Crystal  Space group  System  Method  Remark  Result
hydrogen interstitial (H_i) in amorphous In-Ti oxide with In:Ti = 5:1  -  sample #2, 155 atoms  HSE06  a learned potential made the glass; the activation energy is too high, to judge by measurements on In-Ga-Zn oxides  long-range migration barrier from the deepest site (charge +1) 1.55 eV
a-In-Zn-O (cation ratio In:Zn = 1:2)  -  O atom (bonded to 1 In and 3 Zn; 3.40 Å from the defect) at interstitial H (charge -1; as a hydroxyl; nearest metals Zn at 2.2 Å, Zn at 2.5 Å, Zn at 2.6 Å, In at 2.8 Å and In at 2.9 Å)  r2SCAN  not checked against measurements; a learned potential made the glass; it may ionize in a larger cell; metals trap two of the electrons, and in HSE06 such forms are almost never as stable as charge +1; without the cell's charged background, about 0.2 eV higher per unit of positive charge; with the core hole its sign may differ  initial-state O 1s binding-energy shift (relative to its element's mean in the defect-free film) 0.34 eV; initial-state O 1s binding-energy shift (relative to the same atom without the defect) 0.04 eV
reaction Ir(EtCp)(chd)* + O* → Ir(EtCp)* + cyclo[CH(O)CHCH2CH2CHCH]* on Ir(111) precovered with 7.4 O per nm²  -  1.61 nm² cell, chd: 1,3-cyclohexadiene  rev-vdW-DF2  DFT didn't follow the whole path  Ir-C distance in the transition state (breaking bond) 2.15 Å; C-O distance in the transition state (forming bond) 2.81 Å; magnitude of the transition state's imaginary frequency (rigid slab) 128 cm-1; net Bader charge on the adsorbate in the transition state 0.14 e; zero-point correction to the forward barrier 0.01 eV
BP  No. 216  Ga on P's site at the B core of the 30° Shockley partial, Burgers vector 1/6⟨112⟩, line along ⟨110⟩, glide plane (111), core structure: glide set, with its core atoms paired along the line, one defect per 12.8 Å of line  HSE06 on r2SCAN geometries  not checked against measurements  transition level above the bulk valence band (-1/-2, in the bulk) 1.30 eV
monoclinic HfO2  No. 14  Pd-on-Hf substitution, charge +1, spin 1/2, about C1 symmetry, nucleus: O with 1 Pd at 1.97 Å and 3 Hf at 2.16 to 2.30 Å, 3.97 Å from the atom with the most spin  HSE06  -  net p spin on the atom (in its PAW sphere) -0.009 electrons
thermal CoSi2 ALD on Co/Si-terminated CoSi2(110) using Co(iPr-dad)2/SiH2Cl2 cycles  -  doses: 10 Pa for 2 s then 100 Pa for 10 s, with 5 s purges, iPr-dad: 1,4-diisopropyl-1,4-diazabutadiene  a mean-field microkinetic model on r2SCAN+rVV10//rev-vdW-DF2 (worse than guessing on published processes)  this model missed its lab check; the model has no sink for the precursor's carbon, so any that stays limits growth; some by-products' volatility is assumed; saturation is unsure, as dense layers rebuild the surface; no growth of CoSi2, with solid Si3N4 favoured; that may be false, as this functional puts deposition too far uphill  net Co growth per cycle (400 °C) 0.00 atoms/nm²; net Si growth per cycle (400 °C) 0.0050 atoms/nm²
a-In-Zn-O (cation ratio In:Zn = 1:1)  -  O vacancy holding one H (charge 0; as H on metal; the missing O was bonded to 1 In and 2 Zn; nearest metals Zn at 1.8 Å, Zn at 1.9 Å, In at 2.7 Å, Zn at 3.2 Å and Zn at 3.7 Å)  HSE06  not checked against measurements; a learned potential made the glass; a separate and much higher structure than the next lower charge's  energy relative to the mean of the two neighbouring charge states (positive if this form is never stable) 1.92 eV
In-Ga-Zn oxide (amorphous, 1:4:1 metal atomic ratio)  -  Zn atom (bonded to 5 O; 3.24 Å from the defect) at interstitial H (charge -1; as a hydroxyl; nearest metals Ga at 2.4 Å, Zn at 2.5 Å, Ga at 2.8 Å, In at 2.8 Å and Zn at 3.0 Å)  HSE06 on r2SCAN geometries  such values missed their lab check; a learned potential made the glass; metals trap two of the electrons, and in HSE06 such forms are almost never as stable as charge +1  quadrupole coupling C_Q of ⁶⁷Zn 27.8 MHz
gaseous MnI(CO)5  -  name: pentacarbonyliodomanganese  G0W0@ωB97X-D3(BJ)//ωB97X-D3(BJ)  not checked against measurements  binding energy of occupied level 13 (counted from the highest, with levels of like energy grouped) 19.8 eV; binding energy of occupied level 14 (counted from the highest, with levels of like energy grouped) 20.6 eV; binding energy of occupied level 15 (counted from the highest, with levels of like energy grouped) 35.6 eV
first transition state of the Si-N bond-breaking wet-etch reaction of SiH(OH)2-NHSiH3 (SiN_x cluster model) with aqueous H2F3⁻  -  3 further explicit waters, etchant at 1 mol/L, associative path; at this point: Si-F forms and H transfer  B3LYP-D4/C-PCM  -  Si-N distance (bond to the leaving group) 1.893 Å; magnitude of the imaginary frequency 136 cm-1; Si-F distance (forming bond) 2.382 Å; angle between the forming bond and the bond to the leaving group 170 degrees
Al(CH3)2(Cp)* → Al(CH3)(Cp)* + CH3* on the Al/Ru-terminated RuAl(110) surface  -  -  optB88-vdW//rev-vdW-DF2  the same calculation in rev-vdW-DF2 missed its lab check; no saddle was found on the path  energy of the proposed path's top relative to the gas-phase reactant -2.81 eV
single nickel adatom at the B-type step edge, with its triangular microfacet, on copper (111)  -  -  transition-state theory on r2SCAN+rVV10  this method missed its lab check on barriers; only a scale, as the barrier is under 3 kT  rate per path of hopping on the terrace (25 °C) 2.7e+11 s⁻¹; rate per path of hopping on the terrace (100 °C) 4.2e+11 s⁻¹; rate per path of hopping on the terrace (250 °C) 6.7e+11 s⁻¹; rate per path of hopping on the terrace (400 °C) 8.6e+11 s⁻¹
4H-SiC  -  complex of an Al-on-Si substitution and antisite Si on the C sublattice, 4H polytype, charge +1, on the Si site with 4 C at 1.88 to 1.89 Å and the C site with 4 Si at 1.89 Å, atom: C with 3 Si at 1.86 to 1.92 Å and 1 Al at 1.92 Å, 1.9 Å from the defect  r2SCAN  -  Bader charge of C (ground state) -2.69 e; change in the Bader charge of C (from the perfect crystal) 0.04 e
uncovered Ge(100)-p(2×2) with buckled surface dimers  -  reaction SiH2(NEt2)2 → SiH2(NEt2)* + NEt2* (dissociative adsorption), surface cell area 1.28 nm²  rev-vdW-DF2//r2SCAN+rVV10  r2SCAN+rVV10 missed its lab check on barriers; crowded by its periodic images  activation barrier (from the adsorbed state) 0.47 eV; transition-state energy (relative to the separated reactants) -0.65 eV; reverse barrier 0.28 eV; overall barrier (largest rise from any state to a later one) 0.47 eV
CH3 on Al/Co-terminated CoAl(110) with 3.3 preadsorbed PF3 per nm²  -  0.91 nm² surface supercell  optB88-vdW//rev-vdW-DF2  the same calculation in rev-vdW-DF2 missed its lab check on clean surfaces  adsorption energy (negative if bound) -2.26 eV; change in adsorption energy from the clean surface (positive if weaker) -0.09 eV
B substituting for Si at the coincidence interface of tetragonal MoSi2(110) with bcc Ta(110)  -  one solute atom per 1.06 nm², matched at 3:7 surface cells, rotated by 24.7°, Ta strained by 1.4% and -3.1%  r2SCAN  not checked against measurements; an idealized interface, with no sites tried inside the Ta; the conductor would break within itself first  free-surface segregation energy from a substitutional site in bulk MoSi2 (negative if bound) (solute on the MoSi2 fracture surface) -0.40 eV
tetragonal TiSrO3  No. 140  Tc-on-Ti substitution, net spin moment: 0 μB for charge +3, 1 μB for charge +2  DD-r2SCAN  depends on the cell's size; may include a distortion of the host itself  transition level above valence band (+3/+2) 1.30 eV; transition level below conduction band (+3/+2) 2.45 eV
In-Ga-Zn oxide (amorphous, 2:1:1 metal atomic ratio)  -  O atom (of those within 4 Å) whose 1s level changes most at an O vacancy holding one H (charge -1; with two electrons trapped on metals)  r2SCAN ΔSCF  not checked against measurements; a learned potential made the glass; most sites may ionize in a larger cell; some sites aren't minima in HSE06; some sites include a lasting rearrangement of the glass; most sites are probably less stable than at charge +1  scatter (1σ) of the core-level O 1s binding-energy shift (over 34 sites) 0.45 eV
Ru(0001)-(2×2) with 0.25 ML of O in hcp sites  -  C atom (in a molecule with no bond to the surface; bonded to 3 H and Si; 3.2 Å above the adsorbate-free surface's top heavy atom; one of 2 alike) of intact adsorbed SiMe3(OMe), adsorption density 0.99 nm⁻²  r2SCAN on r2SCAN+rVV10 geometries  -  Bader charge of C (ground state) -0.81 e; range of the initial-state C 1s shifts over the like atoms (highest less lowest) 0.08 eV
gas-phase dissociative electron attachment e⁻ + CoCp(SMe2) → Co(SMe2) + Cp⁻  -  -  r2SCAN-D4//ωB97X-D3(BJ)  not checked against measurements; a ground state's spin is unsure  thermochemical threshold energy at 0 K 2.18 eV
TaN  No. 189  interstitial Sn (Sn_i) diffusion  r2SCAN  not checked against measurements; may not be converged with the cell's size  solution energy at the highest saddle (against bulk Sn) 15.15 eV
Ni3Si  No. 221  dissolved Ge, Δμi ≤ 0 and vacancy E_f ≥ 0 as the only bounds on the rich limits, no limits from other compounds  r2SCAN  not checked against measurements  equilibrium activation energy of diffusion as an interstitial, from its most stable site (Ni-rich) 5.66 eV; equilibrium activation energy of diffusion as an interstitial, from its most stable site (Si-rich) 4.59 eV
NbAs  I41md  cleavage on the (001) plane, NbAs-type structure, cut between atomic planes 1.97 Å apart, with Nb outermost on one side and As on the other  r2SCAN  not checked against measurements; r2SCAN probably overstates the clean faces' magnetism; the clean faces are a reconstruction, which may need heat to form  relaxed work of separation (both faces together, in the 1×1 cell) 2.32 J/m²
cubic Y2O3  Ia-3  Zn on Y's site, on the Y site with 6 O neighbours at a mean 2.28 Å, net spin 1 μB at charge -2 and 0 μB at charge -3  r2SCAN  it has rearranged away from the named sites; one charge is never the lowest (negative U); the host also self-traps holes; such energies were too low in their lab check  vertical emission energy if radiative (hole capture at charge -3) 2.98 eV
hydroxylated α-cristobalite SiO2(101) (single silanols, 4.9 OH/nm²)  -  reaction Y-O-H* + Zr(NMe2)4 → Y-O-Zr(NMe2)3* + HNMe2 (next cycle's ligand exchange; following O-H* + YCp3 → O-Y(C5H5)2* + CpH and then O-Y(C5H5)2* + H2O → O-Y(C5H5)(OH)* + CpH and then O-Y(C5H5)(OH)* + H2O → O-Y(OH)2* + CpH; the grafted Y is bonded to three O and one OH of the surface), 1.63 nm² surface cell  r2SCAN+rVV10  a surface group had already gained or lost an atom, unlike in the equation; the starting fragment isn't quite the equation's  H-N distance at the transition state (a bond that the reaction forms) 1.37 Å; Zr-O distance at the transition state (a bond that the reaction forms) 2.11 Å; O-H distance at the transition state (a bond that the reaction breaks) 1.16 Å; Zr-N distance at the transition state (a bond that the reaction breaks) 2.24 Å; lower bound on the transition state's imaginary frequency 971 cm-1
wurtzite AlN  P63mc  C on N's site next to Hf on Al's site, charge 0, atom: Al with 3 N at 1.90 to 1.91 Å and 1 C at 1.92 Å, 1.9 Å from the defect  PBEsol ΔSCF on r2SCAN geometries  such values missed their lab check, which had only other elements  core-level Al 2p binding-energy shift (relative to the perfect crystal) -0.55 eV
amorphous-phase GeSe  -  reaction Ge-Se + HF → Ge-F + H-Se of one molecule with one Ge-Se bond, scission of one 2.4 Å bond chosen for its low-energy product, with 4 Se around the attacked germanium and 2 Ge subtending 94° at the leaving selenium  r2SCAN+rVV10  a learned potential made the glass  zero-point correction to the energy of the molecule beside the bond before it reacts (relative to the free gas and the empty glass) 0.04 eV; zero-point correction to the reaction energy (from the free gas and the empty glass) -0.01 eV
In-Ga-Zn oxide (amorphous, 1:3:2 metal atomic ratio)  -  Zn atom (bonded to 5 O; 2.56 Å from the defect) at interstitial H (charge -1; as a hydroxyl; nearest metals Ga at 2.5 Å, Zn at 2.5 Å, Zn at 2.6 Å, Ga at 2.7 Å and In at 2.9 Å)  LAK on r2SCAN geometries  such values missed their lab check; a learned potential made the glass; metals trap two of the electrons, and in HSE06 such forms are almost never as stable as charge +1; includes a lasting rearrangement of the glass  quadrupole coupling C_Q of ⁶⁷Zn -16.6 MHz
Si  -  complex of a substitutional B atom and a substitutional S atom, net spin moment: 0 μB for charge +1, 1 μB for charge 0  r2SCAN  such barriers missed their lab check, and real ones can be far lower  Marcus capture barrier (electron capture at charge +1) 0.39 eV; Marcus capture barrier (hole capture at charge 0) 1.87 eV
Zr  No. 194  substitutional Ir atom  r2SCAN  -  magnetic moment of Ir 0 μB; relaxation volume -10.9 Å³; shortest Ir-Zr distance 2.66 Å
1T-HfS2  -  Br-on-S substitution  r2SCAN+rVV10 with HSE06 band edges  a further charge may be stable; this method missed its lab check  highest stable charge 1 e; lowest stable charge 0.00 e
Zn2SnO4 (P4122) with In on 12.5% of the Zn sites (3.1×10²¹ cm⁻³)  -  periodic array of neutral dopants, site beside 4 O, at the undoped r2SCAN lattice, site symmetry 2, no spin-orbit coupling  LAK on r2SCAN geometries  not checked against measurements; another form is close in energy, and other methods may prefer it  number of free electrons per dopant 1